W replacing Ga, plus added H, near the interface of an amorphous Al2O3 layer on amorphous InGa3Zn2O8, 0.6 Å into the amorphous InGa3Zn2O8 from interface 1 / r²SCAN (remark: one site in one model; includes a wider rearrangement of the stack; the passivant doesn't stay bonded at the defect; an unsure charge correction; not checked against measurements) / binding energy (positive if bound) relative to interstitial H 5.5 Å into the amorphous InGa3Zn2O8 (Fermi level at the VBM of amorphous InGa3Zn2O8): 1.49 eV / binding energy (positive if bound) relative to interstitial H 5.5 Å into the amorphous InGa3Zn2O8 (Fermi level at the CBM of amorphous InGa3Zn2O8): 1.49 eV